PBEsol predicts that a (11-20)-oriented Y5P4Sb surface [R-3m] (8.0 Å slab) has a vacuum work function of 3.79 eV.
LDA predicts that a (11-20)-oriented Ru7Co surface [P-6m2] (5.4 Å slab) (remark: doubtful) has a vacuum work function of 4.52 eV.
r2SCAN gives a (0 0 1)-oriented Pd2Au4In3 surface [C2/c] (7.6 Å slab) a vacuum work function of 4.64 eV.
PBEsol gives the (110) surface of Ba2SrIn [I-4] (10.0 Å film) a vacuum work function of 2.35 eV.
LDA predicts that a (1 1 0)-oriented pyrite-type GeN2 surface (5.0 Å slab) has a vacuum work function of 5.33 eV.
HSE06 gives a (1 0 0)-oriented Fe3Ni2 surface [Pmna] (8.0 Å slab) (remark: doubtful: the cells may be in different spin or electronic states, so their differences needn't come from the stated change) a vacuum work function of 4.55 eV.
HSE06 gives a (001) slab of MnAsSe (slab thickness of about 8 Å, indexed in the ordered cell, As atoms nearest the surface replaced with P) (remark: doubtful) a vacuum work function of 4.82 eV.
r2SCAN gives the (001) surface of Sc3Se2S [Immm] (17.1 Å film) a vacuum work function of 3.08 eV.